Calculated properties

InB₃N₄ (P-43m, cubic), +1.5% biaxial strain in the (001) plane; GFN1-xTB (tight binding) (remark: doubtful); mean electron effective mass: 0.65 electron masses
silver sulfide (Ag₂S) (Pn-3m, cubic); PBEsol; calculated band gap: 1.64 eV [experiment: Ag2S (P21/c): band gap = 1.14 eV]